First-principles data

## wurtzite GaN (P63mc), Cd on Ga's site next to interstitial Li, charge 0
DFT (r2SCAN) results
Ga Bader charge (one atom, 3.6 Å from the defect center): 1.57 e
mean Bader charge on 2 N atoms at 3.7 Å from the defect centre: -1.62 e
Ga Bader charge (one atom, 4.0 Å from the defect center): 1.62 e
Ga Bader charge (one atom, 4.2 Å from the defect center): 1.61 e

## NNb2 (P-31m, trigonal), one extra Ga atom, having taken the site of one N, which it pushed off
DFT (r2SCAN) results
partial charge on gallium from Bader analysis: -1.07 e
atomic magnetic moment of gallium: 0 Bohr magnetons
V_rel: 18.4 Å³
minimum Ga-Nb distance: 2.38 angstrom
minimum Ga-N distance: 2.74 angstrom

## hydroxyl-terminated α-Al2O3(0001) at a bridging OH coverage of 15.3 nm⁻², Ga atom (bonded to 3 Br, and to O of the surface) of intact adsorbed GaBr3, coverage 0.73 per nm²
r2SCAN on r2SCAN+rVV10 geometries results
Bader charge on Ga in the ground state: 1.50 e
Q_Bader of Ga (final state, incl. core-hole charge): 1.72 e
Bader electrons gained by the adsorbate upon core-hole creation (overestimates the charge transfer): 0.19

## clean GaAs(110), surface Ga atom (bonded to 3 As, and to O of the adsorbate; 0.5 Å below the adsorbate-free surface's top heavy atom) beside intact adsorbed iPrOH, coverage 0.74 per nm²
r2SCAN on r2SCAN+rVV10 geometries results
Bader charge on Ga in the ground state: 0.86 e
Q_Bader of Ga (final state, incl. core-hole charge): 0.83 e

## interstitially incorporated Ga in amorphous La2O3, charge +3, mean over cells' lowest sites
DFT (r2SCAN) results
remark: a learned potential made the glass
atoms-in-molecules (AIM) charge on Ga: 1.85 e
M_tot: 0.0 Bohr magnetons

## a-InGaZnO4 (6.9 OH/nm²), surface Ga atom (bonded to 3 O, and to N of the adsorbate; 1.0 Å below the adsorbate-free surface's top heavy atom) beside the adsorbed product of the step O-Ta(NMe2)4* + H2O → O-Ta(NMe2)3(OH)* + HNMe2 (earlier: Ta(NMe2)5 binds at O-H and loses NMe2 as HNMe2), coverage 0.86 per nm²
r2SCAN on r2SCAN+rVV10 geometries results
remark: one small patch, and a learned potential made the glass; the surface is metastable, as it has a lower form; the product may have lower forms
Bader charge on Ga in the ground state: 1.84 e
Q_Bader of Ga (final state, incl. core-hole charge): 2.20 e

## β-Ga2O3 (C2/m), Co on Ga's site, charge 0, on the Ga site with 6 O at 1.94 to 2.07 Å, atom: Ga with 4 O at 1.84 to 1.88 Å, 3.4 Å from the defect
DFT (r2SCAN) results
remark: the ground state's spin is unsure
ground-state Bader charge of Ga: 1.91 e
change in Ga Bader charge relative to the perfect crystal: 0.00 e

## NiSi2 (Fm-3m, cubic), substitutional Ga on the Si site (Ga_Si)
DFT (r2SCAN) results
partial charge on gallium from Bader analysis: 0.50 e
atomic magnetic moment of gallium: 0 Bohr magnetons
V_rel: 0.8 Å³
minimum Ga-Ni distance: 2.40 angstrom
minimum Ga-Si distance: 2.69 angstrom

## 4H-CSi, Cl–Ga complex (Cl_C–Ga_Si), 4H polytype, charge +2, on the C site with 4 Si at 1.89 Å and the Si site with 4 C at 1.89 to 1.90 Å, atom: Ga with 3 C at 1.93 Å and 1 Cl at 2.37 Å, part of the defect
DFT (r2SCAN) results
ground-state Bader charge of Ga: 1.25 e

## zinc-blende GaP (F-43m, cubic), native Ga interstitial (Ga_i), charge +3
DFT (r2SCAN) results
Ga Bader charge (one atom, 0.0 Å from the defect center): 0.83 e
mean Bader charge on 4 P atoms at 2.4 Å from the defect centre: -0.89 e
mean Bader charge on 6 Ga atoms at 2.9 Å from the defect centre: 0.79 e
mean Bader charge on 5 P atoms at 4.6 Å from the defect centre: -0.77 e